Relaxed structures from a DFT study of HF adsorbed on Si-terminated Mo3Si(110) precovered with 14.8 F per nm²

They can include metastable forms and reference structures, such as a clean host or a free molecule. Learned potentials proposed many of the starting structures, and made any amorphous part.

A slab (F21HMo48Si24), relaxed in rev-vdW-DF2 with the first 32 atoms held:
94
Lattice="11.9807 0 0 -3.9936 11.2955 0 0 0 22.5" pbc="T T F"
Si 5.99 0 6
Si 9.984 1.412 6
Si 1.997 2.824 6
Si 5.99 4.236 6
Si -1.997 5.648 6
Si 1.997 7.06 6
Si 5.99 8.472 6
Si -1.997 9.884 6
Mo 0.499 0.706 6.865
Mo 3.494 0.706 6.865
Mo -0.499 3.53 6.865
Mo 8.486 3.53 6.865
Mo 4.493 6.354 6.865
Mo 7.488 6.354 6.865
Mo 0.499 9.178 6.865
Mo 3.494 9.178 6.865
Mo 7.987 0.706 7.729
Mo 5.99 2.118 7.729
Mo 3.994 3.53 7.729
Mo 1.997 4.942 7.729
Mo 0 6.354 7.729
Mo -1.997 7.766 7.729
Mo 7.987 9.178 7.729
Mo 5.99 10.589 7.729
Mo 1.498 2.118 8.594
Mo 10.483 2.118 8.594
Mo 6.489 4.942 8.594
Mo 9.485 4.942 8.594
Mo 2.496 7.766 8.594
Mo 5.491 7.766 8.594
Mo -1.498 10.589 8.594
Mo 1.498 10.589 8.594
Si 3.997 1.415 9.425
Si 7.978 2.791 9.414
Si -0.003 4.249 9.412
Si 3.987 5.622 9.411
Si 7.956 7.077 9.449
Si -0.009 8.451 9.399
Si 4.01 9.883 9.437
Si 7.968 11.276 9.414
Mo -2.529 9.114 10.286
Mo 9.413 0.631 10.401
Mo 6.527 0.746 10.405
Mo 5.438 3.455 10.396
Mo 2.522 3.564 10.398
Mo 1.458 6.26 10.373
Mo -1.471 6.397 10.379
Mo 6.54 9.251 10.435
Mo -0.016 2.131 11.017
Mo 7.956 4.923 11.024
Mo 1.969 0.704 11.143
Mo 9.969 3.549 11.121
Mo 3.962 7.734 11.067
Mo 1.985 9.119 11.097
Mo 0.009 10.591 11.108
Mo 5.981 6.279 11.163
Mo 4.409 1.905 11.988
Mo 7.572 2.307 11.985
Mo 0.439 4.746 11.998
Mo 3.532 5.145 11.968
Mo 8.554 7.674 12.002
Mo -0.418 7.937 11.954
Mo 4.338 10.415 12.023
Mo 7.622 10.826 12.098
Si 6.01 8.318 12.724
Si -1.937 9.861 12.749
Si 10.128 1.605 12.855
Si 2.054 7.513 13.146
Si 1.515 10.762 13.247
Si 1.806 1.927 13.322
Si 9.763 4.845 13.312
Si 6.076 5.006 13.338
F 2.104 5.808 13.573
F 5.476 1.112 13.744
F 8.578 1.463 13.72
F 1.179 3.419 13.727
F 6.564 3.421 13.688
F 9.326 6.431 13.706
F 7.268 8.078 13.838
F 5.188 9.265 13.848
F 3.116 10.694 13.813
F 3.334 2.339 13.913
F 4.484 4.726 13.911
F -0.655 5.102 13.908
F 0.47 7.549 13.896
F 10.826 1.988 14.284
F 7.55 10.709 14.344
F -1.86 9.962 14.373
F 2.868 7.963 14.455
F 9.103 4.14 14.587
F 0.833 10.165 14.566
H 0.223 0.055 14.679
F 1.321 1.157 14.698
F 6.636 5.684 14.673

A slab (F21HMo48Si24), relaxed in rev-vdW-DF2 with the first 32 atoms held:
94
Lattice="11.9807 0 0 -3.9936 11.2955 0 0 0 22.5" pbc="T T F"
Si 5.99 0 6
Si 9.984 1.412 6
Si 1.997 2.824 6
Si 5.99 4.236 6
Si -1.997 5.648 6
Si 1.997 7.06 6
Si 5.99 8.472 6
Si -1.997 9.884 6
Mo 0.499 0.706 6.865
Mo 3.494 0.706 6.865
Mo -0.499 3.53 6.865
Mo 8.486 3.53 6.865
Mo 4.493 6.354 6.865
Mo 7.488 6.354 6.865
Mo 0.499 9.178 6.865
Mo 3.494 9.178 6.865
Mo 7.987 0.706 7.729
Mo 5.99 2.118 7.729
Mo 3.994 3.53 7.729
Mo 1.997 4.942 7.729
Mo 0 6.354 7.729
Mo -1.997 7.766 7.729
Mo 7.987 9.178 7.729
Mo 5.99 10.589 7.729
Mo 1.498 2.118 8.594
Mo 10.483 2.118 8.594
Mo 6.489 4.942 8.594
Mo 9.485 4.942 8.594
Mo 2.496 7.766 8.594
Mo 5.491 7.766 8.594
Mo -1.498 10.589 8.594
Mo 1.498 10.589 8.594
Si 3.993 1.418 9.42
Si 7.967 2.806 9.422
Si -0.003 4.252 9.41
Si 4.004 5.612 9.421
Si 7.97 7.066 9.438
Si -0.005 8.45 9.399
Si 3.994 9.893 9.433
Si 7.959 11.275 9.419
Mo -2.539 9.117 10.274
Mo 9.421 0.637 10.385
Mo 6.539 0.748 10.408
Mo 5.422 3.43 10.41
Mo 2.517 3.574 10.402
Mo 1.447 6.262 10.377
Mo -1.485 6.4 10.379
Mo 6.523 9.228 10.426
Mo -0.01 2.135 11.018
Mo 7.945 4.939 11.037
Mo 3.946 7.747 11.043
Mo 1.97 0.693 11.132
Mo 9.969 3.549 11.126
Mo 1.979 9.125 11.123
Mo -0.004 10.589 11.087
Mo 5.989 6.381 11.172
Mo -0.444 7.945 11.949
Mo 4.38 1.826 12.015
Mo 7.633 2.269 12.011
Mo 0.442 4.729 11.995
Mo 3.508 5.176 11.98
Mo 8.524 7.711 11.992
Mo 4.437 10.385 11.999
Mo 7.594 10.765 12.053
Si 5.935 4.359 12.71
Si -1.941 9.866 12.745
Si 10.185 1.591 12.843
Si 2.015 7.541 13.162
Si 1.66 10.706 13.228
Si 1.807 1.896 13.329
Si 9.786 4.808 13.33
Si 5.873 7.611 13.379
F 2.16 5.846 13.6
F 5.609 1.075 13.682
F 8.633 1.397 13.702
F 1.285 3.427 13.735
F 9.345 6.395 13.678
F 5.302 9.166 13.703
F 4.595 4.516 13.803
F 6.747 3.431 13.853
F -0.62 5.067 13.909
F 0.432 7.526 13.899
F 7.42 7.979 13.936
F 3.231 10.619 13.854
F 3.359 2.175 13.952
F 10.852 1.994 14.28
F 7.512 10.657 14.329
F -1.848 9.988 14.367
F 2.805 8.034 14.468
F 0.878 10.181 14.524
F 9.153 4.142 14.637
H 0.18 0.007 14.661
F 1.266 1.139 14.687
F 5.342 6.878 14.699

A slab (F21HMo48Si24), relaxed in rev-vdW-DF2 with the first 32 atoms held:
94
Lattice="11.9807 0 0 -3.9936 11.2955 0 0 0 22.5" pbc="T T F"
Si 5.99 0 6
Si 9.984 1.412 6
Si 1.997 2.824 6
Si 5.99 4.236 6
Si -1.997 5.648 6
Si 1.997 7.06 6
Si 5.99 8.472 6
Si -1.997 9.884 6
Mo 0.499 0.706 6.865
Mo 3.494 0.706 6.865
Mo -0.499 3.53 6.865
Mo 8.486 3.53 6.865
Mo 4.493 6.354 6.865
Mo 7.488 6.354 6.865
Mo 0.499 9.178 6.865
Mo 3.494 9.178 6.865
Mo 7.987 0.706 7.729
Mo 5.99 2.118 7.729
Mo 3.994 3.53 7.729
Mo 1.997 4.942 7.729
Mo 0 6.354 7.729
Mo -1.997 7.766 7.729
Mo 7.987 9.178 7.729
Mo 5.99 10.589 7.729
Mo 1.498 2.118 8.594
Mo 10.483 2.118 8.594
Mo 6.489 4.942 8.594
Mo 9.485 4.942 8.594
Mo 2.496 7.766 8.594
Mo 5.491 7.766 8.594
Mo -1.498 10.589 8.594
Mo 1.498 10.589 8.594
Si 4.002 1.425 9.421
Si 7.953 2.806 9.413
Si 0.023 4.232 9.417
Si 4.004 5.609 9.426
Si 7.979 7.066 9.436
Si 0.02 8.459 9.436
Si 3.989 9.901 9.424
Si 7.965 11.293 9.416
Mo -1.466 6.411 10.346
Mo -2.528 9.135 10.263
Mo 9.423 0.645 10.402
Mo 6.542 0.76 10.414
Mo 5.424 3.445 10.422
Mo 2.516 3.59 10.409
Mo 1.443 6.278 10.392
Mo 6.526 9.23 10.386
Mo 9.973 3.562 11.044
Mo 3.971 7.748 11.012
Mo 1.974 0.703 11.118
Mo -0.063 2.103 11.102
Mo 7.998 4.952 11.058
Mo -0.02 10.583 11.092
Mo 6.012 6.415 11.166
Mo 2.001 9.171 11.166
Mo 4.355 1.833 12.012
Mo 7.666 2.312 11.993
Mo 0.368 4.769 11.988
Mo 3.513 5.202 11.988
Mo 8.574 7.718 12.013
Mo -0.526 7.922 11.994
Mo 4.452 10.372 11.986
Mo 7.606 10.7 11.986
Si 5.965 4.394 12.719
Si -1.995 9.896 12.822
Si 9.756 5.594 12.932
Si 10.482 1.805 13.233
Si 1.786 10.784 13.208
Si 1.779 2.078 13.279
Si 2.089 7.742 13.267
Si 5.98 7.632 13.37
F 5.675 1.163 13.639
F 2.352 6.079 13.639
F 5.549 9.259 13.635
F 8.832 1.641 13.696
F 1.392 3.681 13.687
F 6.857 3.488 13.824
F 4.662 4.549 13.816
F -0.684 5.413 13.76
F 10.827 0.262 13.901
F 3.368 2.271 13.894
F 0.523 7.668 13.927
F 3.378 10.787 13.855
F 7.517 7.813 14.034
F 8.994 5.249 14.347
F -1.816 10.122 14.415
F 10.846 2.736 14.487
F 0.993 10.295 14.51
F 1.196 1.365 14.584
F 5.241 6.996 14.629
F 2.876 8.276 14.553
H 7.846 5.151 15.79
F 7.035 5.155 16.261

A slab (F21HMo48Si24), relaxed in rev-vdW-DF2 with the first 32 atoms held:
94
Lattice="11.9807 0 0 -3.9936 11.2955 0 0 0 22.5" pbc="T T F"
Si 5.99 0 6
Si 9.984 1.412 6
Si 1.997 2.824 6
Si 5.99 4.236 6
Si -1.997 5.648 6
Si 1.997 7.06 6
Si 5.99 8.472 6
Si -1.997 9.884 6
Mo 0.499 0.706 6.865
Mo 3.494 0.706 6.865
Mo -0.499 3.53 6.865
Mo 8.486 3.53 6.865
Mo 4.493 6.354 6.865
Mo 7.488 6.354 6.865
Mo 0.499 9.178 6.865
Mo 3.494 9.178 6.865
Mo 7.987 0.706 7.729
Mo 5.99 2.118 7.729
Mo 3.994 3.53 7.729
Mo 1.997 4.942 7.729
Mo 0 6.354 7.729
Mo -1.997 7.766 7.729
Mo 7.987 9.178 7.729
Mo 5.99 10.589 7.729
Mo 1.498 2.118 8.594
Mo 10.483 2.118 8.594
Mo 6.489 4.942 8.594
Mo 9.485 4.942 8.594
Mo 2.496 7.766 8.594
Mo 5.491 7.766 8.594
Mo -1.498 10.589 8.594
Mo 1.498 10.589 8.594
Si 4 1.428 9.421
Si 7.963 2.827 9.431
Si 0.023 4.233 9.43
Si 3.987 5.631 9.421
Si 0.015 8.454 9.409
Si 3.978 9.902 9.41
Si 0.006 0.005 9.452
Si 7.98 7.054 9.45
Mo -2.538 9.13 10.275
Mo 6.529 9.222 10.281
Mo 9.439 0.645 10.395
Mo 6.519 0.768 10.372
Mo 5.457 3.485 10.398
Mo 2.53 3.575 10.399
Mo 1.468 6.291 10.37
Mo -1.454 6.413 10.393
Mo 9.983 3.529 11.025
Mo -0.077 2.089 11.123
Mo 8.065 4.973 11.126
Mo 4.024 7.768 11.068
Mo -0.029 10.586 11.07
Mo 1.974 0.729 11.174
Mo 6.012 6.332 11.172
Mo 1.998 9.176 11.18
Mo 4.46 1.891 11.967
Mo 7.511 2.247 11.987
Mo 0.475 4.817 11.987
Mo 3.528 5.171 11.968
Mo 8.427 7.841 12.038
Mo -0.461 7.987 11.96
Mo 4.456 10.367 11.963
Mo 7.546 10.512 12.04
Si 6 8.42 12.838
Si -1.997 9.931 12.812
Si 2.015 7.67 13.231
Si 1.975 10.693 13.224
Si 10.537 1.768 13.294
Si 9.42 5.304 13.297
Si 1.917 1.979 13.364
Si 6.068 5.09 13.37
F 5.898 1.109 13.544
F 2.087 5.958 13.543
F 8.879 1.743 13.68
F 1.421 3.55 13.705
F 6.56 3.514 13.7
F -0.899 5.325 13.674
F 10.823 0.235 13.931
F 3.52 2.262 13.912
F 4.463 4.805 13.913
F 9.138 6.835 13.946
F 0.434 7.676 13.939
F 3.55 10.681 13.939
F 5.632 8.27 14.401
F -1.682 10.066 14.422
F 2.852 8.054 14.536
F 1.121 10.312 14.523
F 10.999 2.641 14.551
F 8.968 4.424 14.552
F 1.378 1.269 14.689
F 6.616 5.787 14.693
H -3.088 9.7 15.555
F 8.021 9.372 15.685

A slab (F20Mo48Si24), relaxed in rev-vdW-DF2 with the first 32 atoms held:
92
Lattice="11.9807 0 0 -3.9936 11.2955 0 0 0 22.5" pbc="T T F"
Si 5.99 0 6
Si 9.984 1.412 6
Si 1.997 2.824 6
Si 5.99 4.236 6
Si -1.997 5.648 6
Si 1.997 7.06 6
Si 5.99 8.472 6
Si -1.997 9.884 6
Mo 0.499 0.706 6.865
Mo 3.494 0.706 6.865
Mo -0.499 3.53 6.865
Mo 8.486 3.53 6.865
Mo 4.493 6.354 6.865
Mo 7.488 6.354 6.865
Mo 0.499 9.178 6.865
Mo 3.494 9.178 6.865
Mo 7.987 0.706 7.729
Mo 5.99 2.118 7.729
Mo 3.994 3.53 7.729
Mo 1.997 4.942 7.729
Mo 0 6.354 7.729
Mo -1.997 7.766 7.729
Mo 7.987 9.178 7.729
Mo 5.99 10.589 7.729
Mo 1.498 2.118 8.594
Mo 10.483 2.118 8.594
Mo 6.489 4.942 8.594
Mo 9.485 4.942 8.594
Mo 2.496 7.766 8.594
Mo 5.491 7.766 8.594
Mo -1.498 10.589 8.594
Mo 1.498 10.589 8.594
Si 0.007 0.006 9.449
Si 4 1.427 9.422
Si 7.963 2.827 9.43
Si 0.024 4.233 9.43
Si 3.987 5.632 9.421
Si 7.98 7.054 9.449
Si 0.015 8.453 9.409
Si 3.979 9.902 9.409
Mo -2.536 9.131 10.278
Mo 6.53 9.224 10.278
Mo 9.438 0.647 10.394
Mo 6.518 0.768 10.372
Mo 5.457 3.484 10.399
Mo 2.53 3.575 10.399
Mo 1.469 6.292 10.371
Mo -1.451 6.413 10.394
Mo 9.984 3.53 11.024
Mo -0.078 2.088 11.125
Mo 8.065 4.972 11.125
Mo 4.024 7.769 11.071
Mo -0.031 10.585 11.071
Mo 1.976 0.728 11.174
Mo 6.011 6.332 11.173
Mo 1.997 9.177 11.177
Mo 4.46 1.891 11.968
Mo 7.513 2.244 11.987
Mo 0.475 4.816 11.987
Mo 3.528 5.169 11.968
Mo 8.428 7.831 12.028
Mo -0.459 7.986 11.962
Mo 4.452 10.369 11.962
Mo 7.546 10.523 12.029
Si 6.005 8.43 12.828
Si -2.011 9.925 12.828
Si 2.025 7.665 13.225
Si 1.97 10.692 13.223
Si 10.549 1.755 13.295
Si 9.42 5.304 13.295
Si 1.919 1.975 13.367
Si 6.069 5.084 13.366
F 5.895 1.107 13.545
F 2.092 5.954 13.545
F 8.888 1.729 13.675
F 1.422 3.548 13.702
F 6.566 3.511 13.702
F -0.901 5.331 13.675
F 10.837 0.225 13.947
F 3.523 2.264 13.912
F 4.465 4.797 13.912
F 9.131 6.835 13.946
F 0.448 7.677 13.938
F 3.546 10.679 13.938
F 5.722 8.318 14.419
F -1.73 10.037 14.419
F 2.876 8.049 14.524
F 1.118 10.306 14.522
F 11 2.636 14.551
F 8.968 4.424 14.552
F 1.38 1.272 14.693
F 6.609 5.788 14.692
